[WC] orthorhombic O5SnW [Pmn21, No. 31]: formation enthalpy = -1.78 eV/atom
[DFT-PBEsol] hexagonal CuLi2RbS2 [P-6m2, No. 187]: formation enthalpy = -0.33 eV/atom
[DFT-PBEsol] tetragonal Hf3S8Ti [I-42m, No. 121]: formation enthalpy = -1.32 eV/atom
[DFT-PBEsol] MoGe [P213]: formation enthalpy = -0.18 eV/atom